{"formula": "gaseous [ZnMe(OiPr)]2", "xc": "PBE0-D3(BJ)", "distance from the central Zn to the ligand C atom [Å]": 1.932, "shortest centre–ligand Zn–O bond length [Å]": 1.942, "longest zinc-oxygen distance from centre to ligand [Å]": 1.949, "central Zn atomic charge from intrinsic atomic orbitals [e]": 1.33, "q_Bader(Zn), central atom [e]": 1.06, "d(M···M), M = central atom [Å]": 2.962}
{"formula": "gaseous ZnMe2(NHMe2)", "xc": "PBE0-D3(BJ)", "distance from the central Zn to the ligand C atom [Å]": 1.952, "distance from the central Zn to the ligand N atom [Å]": 2.342, "central Zn atomic charge from intrinsic atomic orbitals [e]": 1.23, "q_Bader(Zn), central atom [e]": 0.86}
{"formula": "gaseous [ZnMeCl]2", "xc": "PBE0-D3(BJ)", "distance from the central Zn to the ligand C atom [Å]": 1.931, "shortest centre–ligand Zn–Cl bond length [Å]": 2.314, "longest zinc-chlorine distance from centre to ligand [Å]": 2.319, "central Zn atomic charge from intrinsic atomic orbitals [e]": 1.26, "q_Bader(Zn), central atom [e]": 0.97, "d(M···M), M = central atom [Å]": 3.231}
{"formula": "gaseous ZnMe(OMe)⁻", "case": "doublet, anion of: methoxo(methyl)zinc", "xc": "ωB97X-D3(BJ)", "remark": "the ion is at best metastable", "distance between the central Zn atom and a coordinating C atom [Å]": 2.026, "Zn–O interatomic distance [Å]": 1.895, "θ_C-Zn-O [deg]": 124}